{"compound": "Au self-diffusion in bulk fcc Au", "method": "r²SCAN", "remark": "this method missed its lab check", "formation energy of the Au vacancy [eV]": 0.43, "formation energy of the Au self-interstitial [eV]": 3.18}